Calculated properties

Compound, Symmetry, Method, ΔEf [eV/atom]
Ga₂Ni₄YZn, R3̄m, r²SCAN, -0.4
FeN₂Sr, P1̄, r²SCAN, -0.6
Ag₅Cu₃O₁₆P₄, C2/c, r²SCAN+U, -1.5
GaIn₄Mg₄, I4/mmm, r²SCAN, -0.1
Zr3Ni4Si2, P-62m, r²SCAN, -0.7
GaSbSr, Pnma, r²SCAN+rVV10, -0.8
F₆LaRh, Fm3̄m, r²SCAN, -3.1
Ag₂Au₃Ba₂, Cmcm, r²SCAN, -0.6
Cr2PdPt5, Pbam, r²SCAN, -0.3
AcRb₃Sc₂Te₆, C2/m, r²SCAN+rVV10, -1.5
AgCoPSr, P4/nmm, r²SCAN, -0.6
Ce₂LaPb₃Pd₂Rh, Amm2, r²SCAN, -0.8